Computed values

Q: What does revPBE give for Ti3GeO8 (Cm, No. 8) (+3% biaxial strain in the (100) plane, other dimensions held) (remark: doubtful)?
A: The hole conductivity effective mass (directional harmonic mean) is 2.033 m_e.

Task: estimate the GGA-PBE result for ScInN2 (R-3m, No. 166).
Answer: hole conductivity effective mass (directional harmonic mean) 0.420 m_e, modulus of rigidity (Hill average) 100.4 GPa, E_Hill 253.9 GPa, second-order elastic constant C11 355.8 GPa and second-order elastic constant C12 103.6 GPa